DFT results

When Ca2MgTcO6 (space group P21/c) is calculated with r2SCAN, the plasma energy is 0.52 eV, the vF,rms is 0.93 ×10⁵ m/s, the λ × ρ0 is 183 ×10⁻¹⁶ Ω m², the minimum unscreened plasma frequency is 0.44 eV, the maximum Drude plasma frequency is 0.59 eV and the ρλ product along the best axis is 150 ×10⁻¹⁶ Ω m².
We ran r2SCAN on V2FeRh (space group No. 123) and found that its plasma energy is 5.00 eV, its vF,rms is 3.74 ×10⁵ m/s, its λ × ρ0 is 7.80 ×10⁻¹⁶ Ω m², its minimum unscreened plasma frequency is 4.93 eV, its maximum Drude plasma frequency is 5.12 eV and its ρλ product along the best axis is 7.69 ×10⁻¹⁶ Ω m².
When SrCaInSn (space group No. 216) is calculated with r2SCAN, the plasma energy is 5.78 eV, the vF,rms is 8.46 ×10⁵ m/s and the λ × ρ0 is 12.8 ×10⁻¹⁶ Ω m².
When RbTl3Mn2Cl9 (space group No. 164) is calculated with r²SCAN+U+rVV10, the plasma energy is 0.85 eV, the vF,rms is 2.41 ×10⁵ m/s, the λ × ρ0 is 167 ×10⁻¹⁶ Ω m², the minimum unscreened plasma frequency is 0.11 eV, the maximum Drude plasma frequency is 1.04 eV and the ρλ product along the best axis is 112 ×10⁻¹⁶ Ω m².
We ran r²SCAN+U on SrLaMnO4 (space group I4mm) and found that its plasma energy is 1.76 eV, its vF,rms is 3.31 ×10⁵ m/s, its λ × ρ0 is 69.1 ×10⁻¹⁶ Ω m², its minimum unscreened plasma frequency is 0.41 eV, its maximum Drude plasma frequency is 2.14 eV and its ρλ product along the best axis is 48.2 ×10⁻¹⁶ Ω m².
We ran r²SCAN+rVV10 on LaY3Se4 (space group No. 221) and found that its plasma energy is 5.88 eV, its vF,rms is 7.77 ×10⁵ m/s and its λ × ρ0 is 11.8 ×10⁻¹⁶ Ω m².
When Sc6GeAs2Se3 (space group No. 12) is calculated with r2SCAN, the plasma energy is 4.02 eV, the vF,rms is 6.41 ×10⁵ m/s, the λ × ρ0 is 19.9 ×10⁻¹⁶ Ω m², the minimum unscreened plasma frequency is 3.79 eV, the maximum Drude plasma frequency is 4.19 eV and the ρλ product along the best axis is 18.6 ×10⁻¹⁶ Ω m².
We ran r2SCAN on Ta4MoFe (space group P4/mmm) and found that its plasma energy is 5.02 eV, its vF,rms is 5.32 ×10⁵ m/s, its λ × ρ0 is 11.3 ×10⁻¹⁶ Ω m², its minimum unscreened plasma frequency is 2.83 eV, its maximum Drude plasma frequency is 5.81 eV and its ρλ product along the best axis is 8.31 ×10⁻¹⁶ Ω m².